{"compound": "rhombohedral VTlRb₂I₆", "space_group": "R3̄, No. 148", "method": "r2SCAN+U+rVV10", "V spin moment magnitude (with SOC) [Bohr magnetons]": 2.02}